{"formula": "the aqueous conversion of [Co(SO4)2(H2O)4]²⁻ (octahedral, quartet, ligand bound by 2 sulfuryl O) to [Co(SO4)2(H2O)3]²⁻ (octahedral, quartet, ligand bound by 3 sulfuryl O)", "case": "balanced by liquid water; ligand, in any protonation state: sulfate", "xc": "r²SCAN-D4/SMD//B3LYP-D4 with no outer waters", "remark": "not checked against measurements", "standard Gibbs energy change at 25 °C [kJ/mol]": 4.8}
{"formula": "aqueous conversion of [Cu(NH3)3(H2O)2]²⁺ (square pyramidal, doublet) to [Cu(NH3)3(H2O)]²⁺ (square planar, doublet)", "case": "atom balance closed with H2O(liq)", "xc": "PBE0-D3(BJ)/SMD//B3LYP-D4 with no outer waters", "remark": "not checked against measurements", "standard Gibbs energy change at 25 °C [kJ/mol]": 5.8}
{"formula": "aqueous conversion of [Nb(C6H6O7)(OH)3] (distorted octahedral, singlet, ligand bound by 1 alcohol O and 2 carboxyl O, protonated at carboxyl O ×2) to [NbO(C6H6O7)(OH)(H2O)2] (octahedral, singlet, ligand bound by 1 alcohol O and 1 carboxyl O, protonated at carboxyl O ×2)", "case": "balanced by liquid water; ligand, in any protonation state: citrate", "xc": "r²SCAN-D4/SMD//B3LYP-D4 with no outer waters", "remark": "not checked against measurements", "standard Gibbs energy change at 25 °C [kJ/mol]": 22.3}
{"formula": "the aqueous conversion of [In(NH2OH)(H2O)5]³⁺ (octahedral, singlet, ligand bound by 1 O on N, protonated at amine N) to [In(NH2OH)(H2O)6]³⁺ (capped octahedral, singlet, ligand bound by 1 O on N, protonated at amine N)", "case": "balanced by liquid water; ligand, in any protonation state: hydroxylamine", "xc": "PBE0-D3(BJ)/SMD//B3LYP-D4 with no outer waters", "remark": "not checked against measurements", "standard Gibbs energy change at 25 °C [kJ/mol]": 17.4}